Calculated properties

Q: What does PBEsol give for YSc6N7 [R-3m, rhombohedral]?
A: The ΔHf is -2.04 eV/atom.

Q: What does WC give for Sr2MnS4 [I4/mmm, tetragonal] (remark: doubtful: it includes the strain energy of another functional's geometry)?
A: The ΔHf is -1.54 eV/atom.

Q: What does PBEsol give for Pt3CoB4 [Pm, monoclinic]?
A: The ΔHf is -0.10 eV/atom.

Task: estimate the AM05 result for BeMg3O4 [I-42m, tetragonal] (remark: doubtful: it includes the strain energy of another functional's geometry).
Answer: ΔHf -2.50 eV/atom

Task: estimate the PBEsol result for TiTaRu2 [P4/mmm].
Answer: ΔHf -0.52 eV/atom

Q: What does PBE give for orthorhombic perovskite scandium orthoaluminate (remark: doubtful: it includes the strain energy of another functional's geometry)?
A: The ΔHf is -3.22 eV/atom.

Task: estimate the r²SCAN result for SnSi3 [R3m, rhombohedral].
Answer: ΔHf 0.14 eV/atom

Q: What does WC give for Re3Co3Pt2 [Amm2] (remark: doubtful: it includes the strain energy of another functional's geometry)?
A: The ΔHf is -0.04 eV/atom.

Q: What does PET-OMat-S (machine-learned potential) give for W2Se3Te [P3m1, trigonal] (remark: doubtful: it includes the strain energy of another functional's geometry)?
A: The ΔHf is -0.38 eV/atom.

Q: What does PBE give for InGa2AlO6 [R3, rhombohedral]?
A: The ΔHf is -2.02 eV/atom.

Task: estimate the PBE result for HfMo3S8 [P-6m2, hexagonal] (remark: doubtful: it includes the strain energy of another functional's geometry).
Answer: ΔHf -0.93 eV/atom

Task: estimate the r²SCAN result for Fe3Co4PtNi4 [Pmm2, orthorhombic] (remark: doubtful: it includes the strain energy of another functional's geometry).
Answer: ΔHf -0.12 eV/atom

Experimentally, CuS (P63/mmc) has a formation enthalpy of -53.2 kJ/mol.
Q: What does LDA give for copper(II) sulphide [Pmmn, orthorhombic]?
A: The ΔHf is -0.11 eV/atom.

Task: estimate the PBE result for NaCaAlAs2 [Pmmm, orthorhombic].
Answer: ΔHf -0.13 eV/atom

Q: What does PBE give for Hf2GeSiO8 [I-4, tetragonal] (remark: doubtful: it includes the strain energy of another functional's geometry)?
A: The ΔHf is -2.76 eV/atom.

Task: estimate the SevenNet-l3i5 (machine-learned potential) result for InBN2 [Pmm2] (remark: doubtful: it includes the strain energy of another functional's geometry).
Answer: ΔHf -0.01 eV/atom

Q: What does PBE give for Pd4SiGe [P-6m2] (remark: doubtful: it includes the strain energy of another functional's geometry)?
A: The ΔHf is -0.43 eV/atom.

Q: What does PBE give for PdNi3Pt2Si2 [Pm, monoclinic] (remark: doubtful: it includes the strain energy of another functional's geometry)?
A: The ΔHf is -0.45 eV/atom.

In the lab, SiO2 (quartz α) shows a formation enthalpy of -910.9 kJ/mol, or -3.1468 eV/atom.
Task: estimate the MACE-MPA-0 (machine-learned potential) result for SiO2 [C2/m].
Answer: ΔHf -2.69 eV/atom

Task: estimate the PBE result for As2OTe2 [P4/nmm, tetragonal].
Answer: ΔHf -0.12 eV/atom

Q: What does MACE-MPA-0 (machine-learned potential) give for MgIn2SbP [P63mc]?
A: The ΔHf is -0.17 eV/atom.

Q: What does RPBE give for HfTiRuN3 [P3m1, trigonal]?
A: The ΔHf is -1.01 eV/atom.

Q: What does LDA give for Fe2NiCu [Cm, monoclinic]?
A: The ΔHf is 0.10 eV/atom.

Task: estimate the PBE+U result for CdFeTe3O8 [C2, monoclinic].
Answer: ΔHf -1.55 eV/atom

Q: What does r²SCAN give for RuCo3 [P-6m2] (remark: doubtful: it includes the strain energy of another functional's geometry)?
A: The ΔHf is 0.14 eV/atom.

Q: What does PBE+U give for BaPb3V4O12 [R-3]?
A: The ΔHf is -2.27 eV/atom.

Task: estimate the SCAN result for SnZn2SeTe2 [Cm, monoclinic] (remark: doubtful: it includes the strain energy of another functional's geometry).
Answer: ΔHf -0.33 eV/atom

Task: estimate the r2SCAN+D3(BJ) result for AsSbCl3I3 [P3] (remark: doubtful: it includes the strain energy of another functional's geometry).
Answer: ΔHf -0.72 eV/atom

Q: What does MACE-MPA-0 (machine-learned potential) give for AuGaSeTe [P4/mmm, tetragonal]?
A: The ΔHf is -0.18 eV/atom.

Task: estimate the PBEsol result for NaCu3O2 [R-3m].
Answer: ΔHf -0.59 eV/atom

Q: What does SevenNet-l3i5 (machine-learned potential) give for ZrTi3Si8 [Cm, monoclinic]?
A: The ΔHf is -0.59 eV/atom.

Q: What does LDA give for TaNb3As2Bi2 [Pmm2, orthorhombic]?
A: The ΔHf is -0.11 eV/atom.